Calculated properties

optB88-vdW predicts that Pd1 Sn1 Ti6 (P-3) (remark: doubtful: it includes the strain energy of another functional's geometry) has an energy per atom referenced to the Pm-3 atomic arrangement of -26.23 meV per atom.